Calculated properties

[revPBE] NiO [P63mc], on the lattice of ZnO: magnetization M = 0.99 μB/atom
[vdW-DF2] NiCoPtAl3 [P4mm, no. 99], with the lattice vectors of RhCoPtAl3: magnetization M = 0.10 μB/atom
[DFT (r2SCAN)] VHf2NbO8 [I-4, no. 82], with the lattice vectors of AlHf2NbO8: magnetization M = 0.17 μB/atom
[DFT-LDA] Pb2ZrRuO6 [Pmm2, no. 25]: magnetization M = 0.07 μB/atom
[SCAN] SrBaRu2O6 [P4/mmm, no. 123]: magnetization M = 0.00 μB/atom
[DFT (PBEsol)] La2RuAlO6 [I4/m, no. 87], biaxially strained by -0.5% in the (001) plane: magnetization M = 0.10 μB/atom
[DFT (r2SCAN)] PrSmO3 [P3m1, no. 156]: magnetization M = 1.40 μB/atom
[DFT-LDA] Ti2VS2Se4 [P3m1, no. 156], ε_[1-100] = -0.75%, uniaxial: magnetization M = 0.09 μB/atom